Calculated properties

Formula & Case & Method & Remark & Result \\
\hline
Ta at the Ir(111)/α-quartz SiO2(0001) coincidence interface with O-terminated SiO2 & substitutional at the most loosely packed Ir site, 0.83 nm² per solute, 13:4 supercell matching, rotation 13.9°, in-plane strain in SiO2 of -0.4% and -0.4% & r2SCAN meta-GGA & not checked against measurements; an idealized interface, with no sites tried inside the SiO2; the partner has distorted; may depend strongly on the coverage & energy change on moving the solute from a substitutional site in bulk Ir to the segregation site 0.03 eV \\
Mn at the coincidence interface of Ir(111) with Al-terminated α-Al2O3(0001) & one solute atom per 0.77 nm², matched at 3:1 surface cells, rotated by 30°, Al2O3 strained by -1.1% and -1.1% & r2SCAN meta-GGA & not checked against measurements; an idealized interface, with no sites tried inside the Al2O3; the cell's two interfaces act on each other across the thin layer & E_seg at the most favorable segregation site, relative to a substitutional site in bulk Ir (negative if bound) -0.42 eV \\